First-principles data

According to r²SCAN+rVV10, vacancy-compensated Sb-doped Hf0.5Zr0.5O2 (monoclinic, P21/c) with 6.25% Sb on cation sites and 1.56% vacancies on O sites (stress-free, one quasi-random Hf15Zr15Sb2O63 cell) has a mean Born effective charge of Sb of 4.40 e, a mean Born effective charge of Hf of 5.19 e, a mean Born effective charge of Zr of 5.27 e and a mean Born effective charge of O of -2.63 e.

According to r²SCAN+rVV10, Sb-doped tetragonal (P42/nmc) Hf0.5Zr0.5O2 with Sb on 12.5% of cation sites and compensating vacancies on 3.12% of O sites (stress-free, one quasi-random Hf14Zr14Sb4O62 cell) (remark: the tetragonal cell is distorted, and is tetragonal only on average) has a mean Born effective charge of Sb of 4.31 e, a mean Born effective charge of Hf of 5.32 e, a mean Born effective charge of Zr of 5.40 e and a mean Born effective charge of O of -2.70 e.

According to r²SCAN+rVV10, polar orthorhombic (Pca21) Hf0.5Zr0.5O2 with Sb on 18.8% of the cation sites and compensating vacancies on 4.69% of the O sites (stress-free, one quasi-random Hf13Zr13Sb6O61 cell) has a mean Born effective charge of Sb of 4.28 e, a mean Born effective charge of Hf of 5.30 e, a mean Born effective charge of Zr of 5.37 e and a mean Born effective charge of O of -2.69 e.

According to r²SCAN+rVV10, vacancy-compensated Sb-doped ZrO2 (monoclinic, P21/c) with 6.25% Sb on cation sites and 1.56% vacancies on O sites (stress-free, one quasi-random Zr30Sb2O63 cell) has a mean Born effective charge of Sb of 4.41 e, a mean Born effective charge of Zr of 5.32 e and a mean Born effective charge of O of -2.67 e.